PbTi3 (Cmcm) by optB86b-vdW -> electronic density of states near the Fermi level (within about 0.2 eV) 1.050 states/eV per atom
YAsTe (P4/nmm), at 4.5 GPa by HSE06 -> electronic density of states near the Fermi level (within about 0.2 eV) 0.259 states/eV per atom
ZnY3Mg2 (P-3m1) by PET-OMAD-S (machine-learned potential) -> lowest zone-center optical phonon frequency (negative if imaginary) 69.41 1/cm
Al6PSb5 (Pmm2) by PET-OMat-S (machine-learned potential) (remark: without LO-TO splitting) -> highest optical phonon frequency at Γ 393 1/cm
CaBaPF (P4/nmm) by SevenNet-l3i5+D3(BJ) (machine-learned potential) -> volume per atom 25.4 Å³ per atom
MnCu2SiS4 (Pmn21) by PBEsol -> magnetization M 0.62 Bohr magnetons per atom
RuMoCr2 (R-3m) by SCAN+rVV10 (remark: doubtful: it includes the strain energy of another functional's geometry) -> ΔHf 0.26 eV/atom
Al2BPAs2 (P3m1) by PBEsol -> direction-averaged hole mass mh (harmonic mean) 0.236 m0, GH 45.99 GPa, Hill-averaged Young's modulus 117.0 GPa, elastic stiffness constant C11 138.5 GPa, elastic stiffness constant C12 51.14 GPa
Ta2Se (P4/nmm), uniaxial ε_[110] = -2.4%, ε⊥ = 0 by HSE06+D3(BJ) (remark: without LO-TO splitting) -> highest optical phonon frequency at Γ 245 1/cm
Hf4CN2 (I-4m2) by r²SCAN+D3(BJ)-ATM+SOC -> electronic density of states near the Fermi level (within about 0.2 eV) 0.522 states/eV per atom
Hg2SeTe (R3m) by HSE06 -> volume per atom 32.4 Å³ per atom
PdMn7 (Im-3m) by v2-sregTM -> magnetization M 3.33 Bohr magnetons per atom
TeS (P1), -3% biaxial strain parallel to (001), zero out-of-plane strain by r2SCAN (remark: doubtful: it relaxed to a cell whose proportions differ from the given one's by over 8%) -> E(ε) − E(0) 4.128 meV atom⁻¹, average in-plane stress (σxx + σyy)/2 (tensile > 0) -0.794 GPa
ZrSnS2Se2 (Pm) by HSE06 -> calculated smallest direct gap 1.080 eV
NaNO2 (Amm2) by RPA@r²SCAN -> ΔHf -0.87 eV/atom [measured: NaNO2 (Imm2): formation enthalpy -358.7 kJ/mol, or -0.9294 eV/atom (298 K)]
SbTeO (I4/mmm) by r²SCAN+D3(BJ)-ATM -> volume per atom 21.9 Å³ per atom
Cu3Te2 (R32) by PET-OMat-S (machine-learned potential) -> lowest zone-center optical phonon frequency (negative if imaginary) 60.95 1/cm
AlInPAs (P-4m2) by r2SCAN -> ΔHf -0.52 eV/atom
RbAuSe2O8 (P-1) by HSE06 -> calculated smallest direct gap 3.768 eV
AlRhZrMg (F-43m) by RPA@r²SCAN -> ΔHf -0.60 eV/atom
Ga3RuCaLi (R3m), +1.5% biaxial strain parallel to (0001), zero out-of-plane strain by r2SCAN -> electronic density of states near the Fermi level (within about 0.2 eV) 0.599 states/eV per atom, average in-plane stress (σxx + σyy)/2 (tensile > 0) 2.510 GPa
RuHf2N3 (Immm) by SG4 -> electronic density of states near the Fermi level (within about 0.2 eV) 0.232 states/eV per atom
Mg4K2Cs2SbAs3 (I4mm), under biaxial strain of +1.5% in the (001) plane by mBEEF -> volume per atom 31.6 Å³ per atom
Pt2TiHfCa (I-4m2) by HSE06 -> elastic stiffness constant C33 158.0 GPa, elastic stiffness constant C44 35.31 GPa, νH 0.345, longitudinal wave velocity of the polycrystalline aggregate 4.133 km s⁻¹, aggregate shear-wave velocity VS 2.009 km s⁻¹, θD^el 242.0 K